Calculated properties

| crystal | space group | theory | phonon-limited resistivity at 300 K along the best direction [μΩ cm] | ratio of the highest to the lowest resistivity by direction | phonon-limited resistivity at 77 K by Ziman's formula [μΩ cm] | rise of the phonon-limited resistivity with temperature at 300 K [% per K] | Drude lifetime of the electrons at 300 K [fs] | plasma energy in PBEsol [eV] |
|---|---|---|---|---|---|---|---|---|
| Sc<sub>11</sub>Tl<sub>2</sub>B<sub>20</sub> | #187 | DFT-PBEsol | 9.88 | 5.43 | 1.31 | 0.471 | 15.4 | 4.84 |
| NaCaMgZrCo<sub>3</sub>Si<sub>3</sub> | #129 | DFT-PBEsol | 27.83 | 1.68 | 4.73 | 0.375 | 15.0 | 3.18 |